First-principles data

When an O atom (neighbours Ga at 1.91 Å (which has 4 O), Ga at 1.92 Å (4 O), Ga at 1.97 Å (5 O), Zn at 2.06 Å (6 O)) in amorphous InGaZnO4 (defect-free, quenched sample 2, 1 eV broadening, energy scale calibrated to ZnO's measured peak) is calculated with r²SCAN with half a core hole (remark: such values missed their lab check; a learned potential made the glass), the photon energy at which the O K-edge absorption cross section first reaches 0.25 Mb is 533.08 eV, the centre of gravity of the oxygen K-edge X-ray absorption spectrum over 528–548 eV is 539.73 eV, the O K-edge NEXAFS peak position (1st of 2) is 535.9 eV and the O K-edge XAS peak position (peak 2 of 2) is 542.1 eV. When an O atom (bonded to 1 In and 3 Ga; 2.56 Å from the defect) at an O vacancy holding one H (charge +1; as H on metal; the missing O was bonded to 2 In and 2 Ga; nearest metals Ga at 1.8 Å, Ga at 2.2 Å, In at 2.3 Å, In at 2.7 Å and Ga at 3.5 Å) in amorphous ternary oxide containing indium and gallium in a mole ratio of 1 to 2 is calculated with DFT-r2SCAN (remark: not checked against measurements; a learned potential made the glass; includes a lasting rearrangement of the glass; without the cell's charged background, about 0.2 eV higher per unit of positive charge; with the core hole its sign may differ), the O 1s XPS binding energy shift (initial-state approximation) referenced to the mean of all O sites in the defect-free film is 0.62 eV and the O 1s BE shift (initial state only, same atom, defective minus pristine) is 0.44 eV.